Q: What does r²SCAN give for a Co3 Rh1(311) slab (No. 221) (6.5 Å slab)?
A: The density of states within about 0.2 eV of the Fermi energy is 0.815 states/eV per atom, the spin polarization ratio near the Fermi energy is -65.33 % and the largest atomic spin magnetic moment is 2.169 μB.